Calculated properties

Formula	Space group	Case	Method	Remark	Volume [Å³ per atom]
TiMo₂Se₆	P3m1	-	GFN1-xTB (tight binding)	doubtful: it relaxed to a cell whose proportions differ from the given one's by over 8%	19.9
ordered Sc₃Sn₀.₅Ge₀.₅S₂	C2/m	uniaxial strain ∥ [010]: +2%	r2SCAN	-	19.6
Mo3VS8	P-6m2	+0.75% biaxial strain in the (0001) plane	vdW-DF2	-	20.4
Mg₃V₂Se₈	R-3m	-	r2SCAN	-	25.3